DFT results

Formula, Space group, Method, Elastic constant C33 [GPa], Elastic constant C44 [GPa], Poisson's ratio (Hill average), Longitudinal speed of sound in a polycrystal [km/s], Transverse speed of sound in a polycrystal [km/s], Elastic Debye temperature [K]
hafnium scandium bismuth arsenide Hf3ScBi2As2, P3m1, r²SCAN, 165.9, 90.63, 0.265, 4.110, 2.324, 271.9
Ti6NiBi2 intermetallic, P-62m, PBEsol, 158.2, 74.94, 0.284, 4.981, 2.737, 347.7
PbTe2, I4/mcm, PBEsol, 53.46, 23.95, 0.325, 2.921, 1.487, 156.1
barium ruthenium magnesium nitride Ba2RuMgN, P4/mmm, r²SCAN, 241.4, 23.82, 0.291, 4.072, 2.210, 246.3